Calculated properties

compound & space group & method & E$_{form}$ [eV/atom] \\
\hline
Mo$_3$SiO$_8$ & #156 & r2SCAN & -2.21 \\
MnCuAl2 & I4/mmm & r2SCAN & -0.22 \\
CsHg4BrCl4 & C2/m & r2SCAN+rVV10 & -0.99 \\
Y$_2$HgGe$_2$ & #127 & r2SCAN & -0.77 \\
CsAs3O4Cl2 & P1 & r2SCANh & -1.40 \\
CoOs2Be3 & P63/mmc & PBE & -0.26 \\
SnVF$_8$ & #12 & r2SCAN+rVV10 & -2.89 \\
Y2SeS2 & Immm & r2SCAN & -2.34 \\
Ba$_3$Ni$_2$O$_4$(PO$_4$)$_2$ & #12 & r2SCAN+U & -2.30 \\
KLi$_3$CuBr$_5$ & #4 & r2SCAN+rVV10 & -1.46 \\
spinel ZnFeCrO$_4$ & #74 & r2SCAN+U & -1.98 \\
TbScSeS2 & #63 & r2SCAN & -2.20 \\